{"formula": "interface between NiGe and CdZnTe2(001)", "xc": "r2SCAN with HSE06 band edges", "remark": "this method failed a lab check: a barrier's change between two contacts on one III–V crystal; this method failed a lab check: a barrier's change between two nitrides or other such compounds on Si or Ge", "electron barrier height [eV]": 0.722, "hole barrier height [eV]": 0.754}
{"formula": "MoSi2(001) contact to SrZrN2(10-14)", "xc": "r2SCAN+rVV10 with HSE06 band edges", "remark": "this method failed a lab check: a barrier's change between two metals on one substrate", "electron barrier height [eV]": 0.00383, "hole barrier height [eV]": 1.14}
{"formula": "RuO2(110) contact to LiBr(100)", "xc": "r2SCAN+rVV10 with HSE06 band edges", "remark": "this method failed a lab check: a barrier's change between two metals on one substrate", "electron barrier height [eV]": 4.34, "hole barrier height [eV]": 1.80}
{"formula": "WSi2(001) contact to NaF(100)", "xc": "r2SCAN+rVV10 with HSE06 band edges", "remark": "this method failed a lab check: a barrier's change between two metals on one substrate", "electron barrier height [eV]": 3.60, "hole barrier height [eV]": 5.23}
{"formula": "interface between Zr and AlAs(110)", "xc": "r2SCAN with HSE06 band edges", "remark": "this method failed a lab check: a barrier's change between two contacts on one III–V crystal; this method failed a lab check: a barrier's change between two nitrides or other such compounds on Si or Ge", "electron barrier height [eV]": 0.634, "hole barrier height [eV]": 1.36}
{"formula": "Pd5B2(100) contact to RbNdS2(10-14)", "xc": "r2SCAN+rVV10 with HSE06 band edges", "remark": "this method failed a lab check: a barrier's change between two metals on one substrate; 4f levels left out", "electron barrier height [eV]": 0.980, "hole barrier height [eV]": 2.10}
{"formula": "Pm-3n Nb3Te(100) on I-42d ZnGeP2(100)", "xc": "r2SCAN+rVV10 with HSE06 band edges", "remark": "this method failed a lab check: a barrier's change between two metals on one substrate", "electron barrier height [eV]": 0.888, "hole barrier height [eV]": 0.979}
{"formula": "I-4 Ni3P(110) on Fm-3m BaS(100)", "xc": "r2SCAN+rVV10 with HSE06 band edges", "remark": "this method failed a lab check: a barrier's change between two metals on one substrate", "electron barrier height [eV]": 0.995, "hole barrier height [eV]": 2.07}
{"formula": "CoPt(100) contact to cubic GaN(110)", "xc": "r2SCAN+rVV10 with HSE06 band edges", "remark": "this method failed a lab check: a barrier's change between two metals on one substrate", "electron barrier height [eV]": 1.09, "hole barrier height [eV]": 1.91}
{"formula": "Cmc21 MoP2(010) on I41/amd TiO2(101)", "xc": "r2SCAN+rVV10 with HSE06 band edges", "remark": "this method failed a lab check: a barrier's change between two metals on one substrate", "electron barrier height [eV]": 0.174, "hole barrier height [eV]": 3.42}
{"formula": "Sb(0001)/NaCl(001)", "xc": "r2SCAN+rVV10 with HSE06 band edges", "electron barrier height [eV]": 3.55}
{"formula": "I4/mmm In(101) on P4mm BaTiO3(100)", "xc": "r2SCAN+rVV10 with HSE06 band edges", "remark": "this method failed a lab check: a barrier's change between two metals on one substrate", "electron barrier height [eV]": 0.0954, "hole barrier height [eV]": 3.19}
{"formula": "interface between YSb and ZnTe(110)", "xc": "r2SCAN with HSE06 band edges", "remark": "this method failed a lab check: a barrier's change between two contacts on one III–V crystal; this method failed a lab check: a barrier's change between two nitrides or other such compounds on Si or Ge", "electron barrier height [eV]": 0.0125, "hole barrier height [eV]": 1.95}
{"formula": "In(101) contact to MgTiO3(0001)", "xc": "r2SCAN+rVV10 with HSE06 band edges", "remark": "this method failed a lab check: a barrier's change between two metals on one substrate", "electron barrier height [eV]": 1.71, "hole barrier height [eV]": 3.55}
{"formula": "Al(110) contact to PbBi2S4(001), lattice match 3", "xc": "r2SCAN+rVV10 with HSE06 band edges", "remark": "this method failed a lab check: a barrier's change between two metals on one substrate", "electron barrier height [eV]": -0.0985, "hole barrier height [eV]": 1.38}
{"formula": "Cu(110) contact to InGaAs2(100) [zincblende (110)]", "xc": "r2SCAN+rVV10 with HSE06 band edges", "remark": "this method failed a lab check: a barrier's change between two metals on one substrate", "electron barrier height [eV]": 0.113, "hole barrier height [eV]": 0.446}
{"formula": "Cd(0001) on MgO(110) (rock salt structure)", "xc": "r2SCAN+rVV10 with HSE06 band edges", "electron barrier height [eV]": 2.95}
{"formula": "monolayer WSe2 on NbN(100)", "xc": "r2SCAN+rVV10 with HSE06 band edges", "remark": "this method failed a lab check: a barrier's change between two contacts, against spectra", "electron barrier height [eV]": 0.327, "hole barrier height [eV]": 1.42}
{"formula": "CoAl(110) on LaAlO3(11−20) (rhombohedral perovskite structure)", "xc": "r2SCAN+rVV10 with HSE06 band edges", "electron barrier height [eV]": 1.57}
{"formula": "Fm-3m Cu(111) on Pnma ThSe2(001)", "xc": "r2SCAN+rVV10 with HSE06 band edges", "remark": "this method failed a lab check: a barrier's change between two metals on one substrate", "electron barrier height [eV]": 0.100, "hole barrier height [eV]": 0.950}
{"formula": "Pt(111) contact to Pr2O2S(0001), lattice match 4", "xc": "r2SCAN+rVV10 with HSE06 band edges", "remark": "this method failed a lab check: a barrier's change between two metals on one substrate; 4f levels left out", "electron barrier height [eV]": 2.25, "hole barrier height [eV]": 1.63}
{"formula": "HfRu(110) contact to Ag2SiO3(010)", "xc": "r2SCAN+rVV10 with HSE06 band edges", "remark": "this method failed a lab check: a barrier's change between two metals on one substrate", "electron barrier height [eV]": 0.614, "hole barrier height [eV]": 1.40}
{"formula": "NiSi2(111) contact to RbTmS2(10-14), lattice match 2", "xc": "r2SCAN+rVV10 with HSE06 band edges", "remark": "this method failed a lab check: a barrier's change between two metals on one substrate; 4f levels left out", "electron barrier height [eV]": 1.07, "hole barrier height [eV]": 2.12}
{"formula": "In(101) on LiNbO3(11−20) (lithium niobate structure)", "xc": "r2SCAN+rVV10 with HSE06 band edges", "electron barrier height [eV]": 0.524}
{"formula": "amorphous Al2O3 on GaN", "measured": "the interface of GaN with Al2O3: conduction band offset 2.1 eV (in size, film, plasma-enhanced ALD Al2O3, XPS and UPS)", "xc": "r2SCAN with hybrid band edges", "remark": "a learned potential made the glass; this method failed a lab check: barrier for electrons", "conduction-edge offset (Al2O3 relative to GaN) [eV]": 2.53}
{"formula": "Cu(100) contact to K2PtS2(001)", "xc": "r2SCAN+rVV10 with HSE06 band edges", "remark": "this method failed a lab check: a barrier's change between two metals on one substrate", "electron barrier height [eV]": 1.83, "hole barrier height [eV]": 0.572}
{"formula": "Pd(111) on Ti-ended PbTiO3(100) (tetragonal perovskite structure)", "xc": "r2SCAN+rVV10 with HSE06 band edges", "electron barrier height [eV]": 1.32}
{"formula": "Ti3AlC(100) contact to BaZrO3(100)", "xc": "r2SCAN+rVV10 with HSE06 band edges", "remark": "this method failed a lab check: a barrier's change between two metals on one substrate", "electron barrier height [eV]": 1.08, "hole barrier height [eV]": 3.60}
{"formula": "Rh(111) contact to In4Sn3O12(001)", "xc": "r2SCAN+rVV10 with HSE06 band edges", "remark": "this method failed a lab check: a barrier's change between two metals on one substrate", "electron barrier height [eV]": -0.0981, "hole barrier height [eV]": 2.88}
{"formula": "interface between Al and AlSb(110)", "xc": "r2SCAN with HSE06 band edges", "remark": "this method failed a lab check: a barrier's change between two contacts on one III–V crystal; this method failed a lab check: a barrier's change between two nitrides or other such compounds on Si or Ge", "electron barrier height [eV]": 0.896, "hole barrier height [eV]": 0.675}
{"formula": "IrO2(100) contact to MgAl2O4(110)", "xc": "r2SCAN+rVV10 with HSE06 band edges", "remark": "this method failed a lab check: a barrier's change between two metals on one substrate", "electron barrier height [eV]": 4.81, "hole barrier height [eV]": 2.46}
{"formula": "P4/mmm TiAlN2(001) [rock salt (100)] on F-43m CdS(100)", "xc": "r2SCAN+rVV10 with HSE06 band edges", "remark": "this method failed a lab check: a barrier's change between two metals on one substrate", "electron barrier height [eV]": -0.205, "hole barrier height [eV]": 2.31}